DFT results

| Formula | Symmetry | Case | Theory | Remark | Result |
|---|---|---|---|---|---|
| PbSiSb2 | R3m | at 2 GPa | LDA | doubtful: the k-mesh, or the interpolation on it, may be too coarse | density of electronic states g(E) within roughly 0.2 eV on either side of the Fermi level 0.355 states/eV per atom |
| trigonal HfZnCu$_2$O$_4$ | #164 | - | PBE | - | density of electronic states g(E) within roughly 0.2 eV on either side of the Fermi level 0.567 states/eV per atom; spin polarisation near the Fermi level -16.70 %; largest local spin magnetic moment μ$_{spin}$ 0.076 Bohr magnetons |
| hexagonal WRuCN | #186 | - | PBEsol | - | density of electronic states g(E) within roughly 0.2 eV on either side of the Fermi level 0.642 states/eV per atom |
| rhombohedral In$_2$TeS | #166 | at 1.5 GPa | PBE | - | density of electronic states g(E) within roughly 0.2 eV on either side of the Fermi level 0.500 states/eV per atom; average electron speed at the Fermi level 7.149 10⁵ m/s |
| hexagonal CuBa$_2$Te$_3$ | #174 | - | LDA | - | density of electronic states g(E) within roughly 0.2 eV on either side of the Fermi level 0.950 states/eV per atom |
| δ′-NbN | - | - | WC | - | density of electronic states g(E) within roughly 0.2 eV on either side of the Fermi level 0.206 states/eV per atom; average electron speed at the Fermi level 4.527 10⁵ m/s |
| monoclinic Ru$_2$TaTiSi$_4$ | #10 | - | PBEsol | - | density of electronic states g(E) within roughly 0.2 eV on either side of the Fermi level 0.519 states/eV per atom |
| tetragonal SnTh$_2$ | #140 | on the lattice of Th2Ge | r2SCAN | - | density of electronic states g(E) within roughly 0.2 eV on either side of the Fermi level 0.755 states/eV per atom |
| rhombohedral In$_2$Cu | #160 | - | PBEsol | - | density of electronic states g(E) within roughly 0.2 eV on either side of the Fermi level 0.404 states/eV per atom; average electron speed at the Fermi level 10.49 10⁵ m/s |
| cubic MgCNi$_3$ | #221 | - | r2SCAN | - | density of electronic states g(E) within roughly 0.2 eV on either side of the Fermi level 0.841 states/eV per atom |
| cubic RuTi | #221 | on the lattice of TiCo | WC | - | density of electronic states g(E) within roughly 0.2 eV on either side of the Fermi level 0.262 states/eV per atom; average electron speed at the Fermi level 7.743 10⁵ m/s |
| Ru3HgC | Pm-3m | - | LDA | - | density of electronic states g(E) within roughly 0.2 eV on either side of the Fermi level 1.237 states/eV per atom; largest local spin magnetic moment μ$_{spin}$ 0.000 Bohr magnetons |
| monoclinic CuBr$_2$ | #14 | - | PBE | - | density of electronic states g(E) within roughly 0.2 eV on either side of the Fermi level 0.641 states/eV per atom |
| monoclinic SnTiTe$_4$ | #10 | - | LDA | - | density of electronic states g(E) within roughly 0.2 eV on either side of the Fermi level 0.563 states/eV per atom |
| Hf3SnSe4Te4 | - | sheet | LDA | doubtful | density of electronic states g(E) within roughly 0.2 eV on either side of the Fermi level 0.207 states/eV per atom |
| Ni2GaAs | Pmc21 | - | RPBE | - | density of electronic states g(E) within roughly 0.2 eV on either side of the Fermi level 0.347 states/eV per atom |
| α-SnO | P4/nmm | +0.8% uniaxial strain along [001] | LDA | - | density of electronic states g(E) within roughly 0.2 eV on either side of the Fermi level 0.060 states/eV per atom; E$_{strained}$ − E$_{unstrained}$ 0.054 meV per atom; σ$_{uniaxial}$ (tensile > 0) 0.362 GPa |
| tetragonal RuZrSr$_2$O$_6$ | #87 | +1.5% uniaxial strain along [100] | PBEsol | - | density of electronic states g(E) within roughly 0.2 eV on either side of the Fermi level 0.273 states/eV per atom; spin polarisation near the Fermi level -94.98 %; largest local spin magnetic moment μ$_{spin}$ 1.395 Bohr magnetons |
| tetragonal BiNa | #123 | at 1.5 GPa | PBEsol | - | density of electronic states g(E) within roughly 0.2 eV on either side of the Fermi level 0.343 states/eV per atom; average electron speed at the Fermi level 11.07 10⁵ m/s |
| WNbSe2Te2 | P3m1 | - | optB88-vdW | - | density of electronic states g(E) within roughly 0.2 eV on either side of the Fermi level 0.586 states/eV per atom |
| monoclinic PtTi$_4$Si$_3$ | #6 | -1.5% uniaxial strain along [001] | PBE | - | density of electronic states g(E) within roughly 0.2 eV on either side of the Fermi level 0.796 states/eV per atom; E$_{strained}$ − E$_{unstrained}$ 1.336 meV per atom; σ$_{uniaxial}$ (tensile > 0) -1.627 GPa |
| tetragonal Sn$_2$HgPb$_2$Te$_5$ | #99 | at 1 GPa | r2SCAN | - | density of electronic states g(E) within roughly 0.2 eV on either side of the Fermi level 0.265 states/eV per atom |
| tetragonal CuO | #131 | -0.75% biaxial strain in the (001) plane | PBE | - | density of electronic states g(E) within roughly 0.2 eV on either side of the Fermi level 0.559 states/eV per atom; average electron speed at the Fermi level 2.969 10⁵ m/s; E$_{strained}$ − E$_{unstrained}$ 1.270 meV per atom; half-trace of the in-plane stress tensor (compression negative) -1.445 GPa |
| RhNiAl2 | P4/mmm | -3.6% biaxial strain in the (001) plane | PBEsol | - | density of electronic states g(E) within roughly 0.2 eV on either side of the Fermi level 0.343 states/eV per atom; average electron speed at the Fermi level 5.663 10⁵ m/s; E$_{strained}$ − E$_{unstrained}$ 18.60 meV per atom; half-trace of the in-plane stress tensor (compression negative) -6.359 GPa |